According to PBEsol+D3(BJ), monoclinic AlInGa2N2As2 in Pm, #6 ((001) biaxial strain, ε = +4.5%) has a calculated bandgap of 0.00 eV.